DFT results

PBEsol on HSE06 geometries predicts that a silver-on-gallium substitution (Ag_Ga) in zinc-blende GaAs (charge -1, spin 1/2, about C1 symmetry, nucleus: As with 3 Ga at 2.42 to 2.44 Å and 1 Ag at 2.55 Å, with the most spin) (remark: sensitive to the k-mesh; the isotropic part lacks core polarization; in a test radical the isotropic part was over 25% off the all-electron value) has an isotropic ⁷⁵As hyperfine coupling a of 93.6 MHz and an axial ⁷⁵As hyperfine coupling b (A∥ = a + 2b) of 70.2 MHz.
HSE06 hybrid DFT gives P on In's site next to Si on In's site in zinc-blende InP (F-43m) (in its lowest form at each charge) (remark: the pair may not be bound) a relaxation volume (charge +3, Fermi level at the valence band top) of -25.1 Å³, a relaxation volume (charge +3, Fermi level at the conduction band bottom) of 17.5 Å³, a slope of the formation energy with tensile biaxial strain in the (001) plane (charge +3, Fermi level at the valence band top, minimum over orientations) of 91 meV/%, a slope of the formation energy with tensile biaxial strain in the (001) plane (charge +3, Fermi level at the valence band top, maximum over orientations) of 120 meV/%, a slope of the formation energy with tensile strain under uniaxial stress along [110] (charge +3, Fermi level at the valence band top, minimum over orientations) of 45 meV/% and a slope of the formation energy with tensile strain under uniaxial stress along [110] (charge +3, Fermi level at the valence band top, maximum over orientations) of 64 meV/%.
RPBE on r2SCAN geometries predicts that Y on Co's site in CoSi2 (Fm-3m) (remark: not checked against measurements) has a solution energy (against bulk Y and bulk Co) of 3.73 eV.
r2SCAN-D4/SMD//B3LYP-D4 with 12 explicit outer waters predicts that the aqueous equilibrium [GaBr(H2O)5]²⁺ + Br⁻ ⇌ [GaBr2(H2O)4]⁺ + H2O (remark: the same calculation in ωB97M-V/SMD missed its lab check; the method's mean absolute error on like measurements is 2.9 log units) has a log10 of the binding constant at 25 °C of -5.1.
r2SCAN with half a core hole predicts that an O atom (of a hydroxyl; neighbours Zn at 1.97 Å (which has 4 O), In at 2.11 Å (5 O); H at 0.967 Å; 0.97 Å from the defect) at interstitial H (charge +1; as a hydroxyl; nearest metals Zn at 2.5 Å, In at 2.6 Å, Ga at 2.6 Å, In at 3.3 Å and Ga at 3.4 Å) in a-InGaZnO (In:Ga:Zn = 4:2:3) (smeared by 1 eV, energy axis anchored to the peak position measured for ZnO) (remark: not checked against measurements; a learned potential made the glass; includes a lasting rearrangement of the glass) has a peak cross-section of the O K-edge absorption (1st of 2 peaks) of 1.22 Mb and a peak cross-section of the O K-edge absorption (2nd of 2 peaks) of 0.78 Mb.
HISS gives an oxygen vacancy adjacent to a magnesium-on-hafnium substitution (V_O–Mg_Hf) in monoclinic HfO2 (#14) (on O bonded to 3 Hf at 2.08 Å on average, magnetization 1 μB per cell at charge +1 and 0 μB per cell at charge 0) (remark: one charge is never the lowest (negative U)) a mass-weighted displacement ΔQ between the charge states (+1/0) of 3.40 amu^½ Å and a largest displacement of an atom between the charge states (+1/0) of 0.24 Å.
rev-vdW-DF2//r2SCAN+rVV10 predicts that the removal of one surface atom as H2O(g) on previously adsorbate-free (110) face of rutile-structure GeO2 loaded with 2.8 HF per square nanometer (surface area of 1.07 nm² per cell) (remark: not checked against measurements; an upper bound; sensitive to the slab's thickness) has a removal energy (at the easiest site found, with any ligands taken from the surface) of 3.07 eV.
r2SCAN meta-GGA predicts that a germanium-on-gallium substitution adjacent to a fluorine-on-nitrogen substitution (Ge_Ga–F_N) in wurtzite GaN (most stable geometry for each charge state) (remark: the pair may not be bound; not checked against measurements) has a transition level above valence band (+3/+1) of 0.88 eV, a pressure coefficient of the transition level's height above the valence band (+3/+1) of -10 meV/GPa and a pressure coefficient of the transition level's depth below the conduction band (+3/+1) of 45 meV/GPa.
HSE06 hybrid DFT predicts that O interstitial near the m-HfO2(001)/a-SiO2 interface (2.3 Å into the monoclinic HfO2 from interface 2, bonded to 3 Hf at charge 0, bonded to 3 Hf at charge -2) (remark: one site in one model; the defect moves or rebonds away from this site) has a net spin moment (charge state -1) of 1 μB, a length of the O atom's shortest bond, to Hf (charge state -1) of 2.030 Å, an intrinsic atomic orbital (IAO) charge of the O atom (charge state -1) of -0.74 e and a largest Hirshfeld spin of one atom, on O (charge state -1) of 0.59 μB.
DD-PBE0 on HSE06 geometries gives P on Ga's site in zinc-blende GaP (F-43m) (charge +1, spin 1/2, about C3v symmetry, nucleus: Ga with 4 P at 2.36 Å, 5.87 Å from the atom with the most spin, mean of 3 alike) (remark: the isotropic part lacks core polarization) an isotropic ⁶⁹Ga hyperfine coupling a of 40.4 MHz and an axial ⁶⁹Ga hyperfine coupling b (A∥ = a + 2b) of 2.00 MHz.
rev-vdW-DF2//r2SCAN+rVV10 predicts that AlN(0001), with OH on three in four of the top Al atoms and H2O on the rest, after replacing 9.0 OH per nm² by Br (1.00 nm² cell) (remark: a rebuilt layer, which a real surface needn't reach; the polar slab has an unscreened field; the starting surface has a lower form) has a shift of the vacuum level from the unmodified surface (against the potential deep in the slab) of 1.76 eV.
r2SCAN+rVV10 gives the ligand transfer F* + SiBr(CH3)3 → Br* + SiF(CH3)3, which hands Br to a top Li atom (originally bonded to 5 F) on LiF (100) (surface area of 1.18 nm² per cell) a Br-Li distance at the transition state (a bond that the reaction forms) of 2.49 Å, a Si-F distance at the transition state (a bond that the reaction forms) of 1.90 Å, a Si-Br distance at the transition state (a bond that the reaction breaks) of 2.57 Å, a F-Li distance at the transition state (a bond that the reaction breaks) of 2.43 Å and a lower bound on the transition state's imaginary frequency of 100 cm-1.